Be2 Mg1 P2 (#164) was studied in r²SCAN, where its volume equals 14.3 Å³/atom.
Within r²SCAN, Ca3 N7 Sc5 (#160) is found to have a calculated band gap of 0.13 eV.